First-principles data

Crystal; Symmetry; Case; Functional; Remark; top zone-centre optical mode [cm^-1]
SrAuCuGe2; I-4m2; +2.25% biaxial strain in the (001) plane, other dimensions held; PET-OMat-S (machine-learned potential); without LO-TO splitting; 187
trigonal MoTaNb2C2; P3m1; -; PET-OMAD-S (machine-learned potential); without LO-TO splitting; 659
Na2LiO3; Cm; -; GGA-PBEsol; without LO-TO splitting; 882
Mg2Zn2HfSnO8; C2/m; -; GGA-PBEsol; without LO-TO splitting; 669